{"compound": "tantalum nitride", "space_group": "P-6m2", "system": "unsupported 3.03-nm-thick nanosheet with (0001) faces, made, 21 atomic layers, both faces Ta-terminated, 300 K, current along [11-20]", "method": "RPBE on rescaled r2SCAN geometries", "remark": "not checked against measurements; functionals differ widely on its moments", "ballistic electrical conductance per unit transverse length [G₀/nm]": 9.52, "Sharvin conductance per unit cross section GSh/A [×10¹⁵ S/m²]": 0.241, "ballistic conductance per unit area normalised by its bulk value": 5.84, "conductivity relative to bulk at the same constant relaxation time": 5.14}